corundum (aluminium oxide), Ru interstitial defect, q = 0, S = 1, approximate S6 symmetry
functional: DFT-HSE06
remark: the ground state is unsure
net spin on all the Al atoms: -0.02 electrons
net spin on all the O atoms: 0.41 electrons
net spin on all the Ru atoms: 1.60 electrons